First-principles data

La₈Co₂Pt₃ (space group No. 12)
functional: r2SCAN
EFG tensor eigenvalue Vzz for Co: 3.58 ×10²¹ V/m²
asymmetry parameter η of the Co EFG tensor: 0.11
absolute value of the nuclear quadrupole coupling constant of cobalt: 36.4 MHz
frequency of the uppermost Co NQR line: 7.79 MHz